Computed values

1. Ta<sub>2</sub>O<sub>5</sub>(100)/K<sub>3</sub>P(0001) interface: r2SCAN+rVV10 interface separation energy 0.61 J/m², closest atomic contact across the interface 2.64 angstrom, interfacial dipole shift 2.14 eV
2. AgGaSe<sub>2</sub>(110)/SrSnO<sub>3</sub>(001) interface: r2SCAN+rVV10 interface separation energy 1.17 J/m², closest atomic contact across the interface 1.89 angstrom, interfacial dipole shift 0.80 eV
3. Zn(0001) coating on C40-type TaSi<sub>2</sub>(11−21): r2SCAN+rVV10 work of interfacial separation per unit area 2.29 J/m², angle of contact 0 °, interface spacing 1.85 angstrom
4. P6/mmm HfB2(11-20) on Pnnm Zr2Se(100): r2SCAN+rVV10 interface separation energy 3.04 J/m², closest atomic contact across the interface 2.21 angstrom, ΔΦ (film relative to the substrate) 0.45 eV